Computed values

Compound & Symmetry & System & Theory & Largest wavenumber from the one-atom partial Hessian (rest of the lattice frozen) [cm^-1] & Einstein wavenumber along the intermediate principal axis (all other atoms fixed) [cm^-1] & Lowest principal Einstein frequency of the atom with the rest of the lattice held fixed [cm^-1] \\
\hline
monoclinic ZnGaInO$_4$ & P2/m & pair made of a Zn vacancy defect and interstitial H (Vac$_\text{Zn}$–H$_\text{i}$), Ga and Zn ordered in rows, charge -1, Cs symmetry, atom: the defect's H, with 1 O as neighbours & r²SCAN & 3427 & 769 & 713 \\